r²SCAN+rVV10 run on 180° DW on (31-40) in wurtzite-type BN, IDB* with kinks 3.5 u.c. apart, migration step = shift of the existing kinks finished: mean B bond length inside a domain = 1.563 Å, mean B bond length at the domain wall = 1.556 Å, mean B bond length at the transition state for domain-wall motion = 1.554 Å
r²SCAN+rVV10 run on anatase-phase TiO2 with 1 Ti replaced by B and 1 O replaced by F in a cell of 8 formula units, most stable of the configurations tested, unstressed, P1 space group (remark: not checked against measurements) finished: mean B–X distance (X = bonded atom) = 1.379 Å, effective number of neighbours coordinating boron = 3, mean Ti–X distance (X = bonded atom) = 1.934 Å, effective number of neighbours coordinating titanium = 5.7